crystal & space group & case & measured & functional & remark & result \\
\hline
Ni$_{3}$FeS$_{4}$ & I$\bar{4}$2m & - & - & DFT-PBEsol & - & density 4.937 g/cm³; mean distance to the nearest neighbour 2.120 Å; lattice constant a 4.934 Å; lattice constant c 9.950 Å; mean distance from the Ni site to its 4 nearest neighbours 2.158 Å \\
PtSi$_{2}$O$_{4}$ & P2$_{1}$/c & - & - & r2SCAN+rVV10 & - & density 7.126 g/cm³; mean distance to the nearest neighbour 1.797 Å; lattice constant a 4.672 Å; lattice constant b 5.682 Å; lattice constant c 6.216 Å; β of the conventional cell 117.1 ° \\
Ni8AuInSn2 & P3m1 & - & - & DFT-PBEsol & - & density 10.63 g/cm³; mean distance to the nearest neighbour 2.517 Å; lattice constant a 4.158 Å; lattice constant c 10.63 Å; mean distance from the In site to its 8 nearest neighbours 2.694 Å \\
ordered K$_{0.5}$Rb$_{2.5}$AgBr$_{2}$ & C2/m & - & - & DFT-HSE06 & - & density 3.138 g/cm³; mean distance to the nearest neighbour 3.465 Å; lattice constant a 8.640 Å; lattice constant b 15.11 Å; lattice constant c 8.638 Å; β of the conventional cell 109.9 ° \\
Sm$_{2}$NiSnO$_{6}$ & P4/mmm & - & - & DFT-PBEsol & - & density 7.968 g/cm³; mean distance to the nearest neighbour 2.056 Å; lattice constant a 3.916 Å; lattice constant c 7.802 Å; mean distance from the Sm site to its 12 nearest neighbours 2.771 Å \\
Co3PdPt2 & Amm2 & spins alternating (110) planes & - & DFT-PBEsol & - & density 14.49 g/cm³; mean distance to the nearest neighbour 2.579 Å \\
Sc4In3Te & Cmmm & - & - & DFT-PBEsol & - & density 5.604 g/cm³; mean distance to the nearest neighbour 2.875 Å; lattice constant a 9.434 Å; lattice constant b 11.62 Å; lattice constant c 3.524 Å; mean distance from the In site to its 6 nearest neighbours 2.961 Å \\
Ba$_{2}$ScBiHf$_{2}$O$_{9}$ & Cmmm & - & - & DFT-HSE06 & - & density 8.137 g/cm³; mean distance to the nearest neighbour 2.195 Å; lattice constant a 5.860 Å; lattice constant b 17.41 Å; lattice constant c 4.118 Å; mean distance from the Hf site to its 6 nearest neighbours 2.059 Å \\
Cu2CdSnS4 & Aem2 & - & Cu2CdSnS4 (tetragonal, I-42m): density = 4.766 g/cm³ (X-ray density) & DFT-r2SCAN & - & density 4.718 g/cm³; mean distance to the nearest neighbour 2.325 Å; lattice constant a 7.854 Å; lattice constant b 7.929 Å; lattice constant c 11.00 Å; mean distance from the Cd site to its 4 nearest neighbours 2.561 Å \\
C$_{4}$H$_{6}$Te$_{4}$ & P2$_{1}$/c & - & - & r2SCAN+D3(BJ) & - & density 4.425 g/cm³; mean distance to the nearest neighbour 1.417 Å; lattice constant a 3.481 Å; lattice constant b 13.58 Å; lattice constant c 9.034 Å; β of the conventional cell 97.15 ° \\
BiScO$_{3}$ & R3c & - & - & DFT-PBEsol & - & density 7.420 g/cm³; mean distance to the nearest neighbour 2.106 Å; lattice constant a 5.718 Å; lattice constant c 14.32 Å; mean distance from the Sc site to its 6 nearest neighbours 2.117 Å \\
Pt$_{7}$Mn$_{4}$ & P$\bar{1}$ & - & - & DFT-r2SCAN & not the ground state & density 15.80 g/cm³; mean distance to the nearest neighbour 2.707 Å; lattice constant a 4.764 Å; lattice constant b 4.841 Å; lattice constant c 7.351 Å; mean distance from the Mn site to its 12 nearest neighbours 2.780 Å \\
NbNi$_{7}$ & Fm$\bar{3}$m & - & - & DFT-PBEsol & - & density 9.352 g/cm³; mean distance to the nearest neighbour 2.510 Å; lattice constant a 7.099 Å; mean distance from the Nb site to its 12 nearest neighbours 2.510 Å \\
Ag$_{4}$Co & Ibam & - & - & DFT-PBEsol & - & density 10.28 g/cm³; mean distance to the nearest neighbour 2.587 Å; lattice constant a 5.451 Å; lattice constant b 12.45 Å; lattice constant c 4.672 Å; mean distance from the Ag site to its 2 nearest neighbours 2.650 Å \\
Sc4AsTeSe3 & P-1 & P-1 order with 39% unlike pairs & - & DFT-r2SCAN & - & density 4.856 g/cm³; mean distance to the nearest neighbour 2.676 Å; lattice constant a 6.729 Å; lattice constant b 6.773 Å; lattice constant c 10.40 Å \\
C4H6Cl10Ge4 & P-1 & - & - & HSE06+D3 & - & density 2.340 g/cm³; mean distance to the nearest neighbour 1.669 Å; lattice constant a 6.392 Å; lattice constant b 8.563 Å; lattice constant c 9.331 Å; mean distance from the Ge site to its 4 nearest neighbours 2.064 Å \\